DFT results

Formula  System  Method  Remark  Shortest bond from adsorbate Cl to surface Al [Å]  Shortest bond from adsorbate Si to surface O [Å]  Largest change in Si-Cl bond length on adsorption [Å]
SiCl4 on bare alpha-Al2O3(1-102)  molecular adsorption, coverage 0.82 nm⁻²  r2SCAN+rVV10  a bond of the surface opens  2.31  1.66  0.288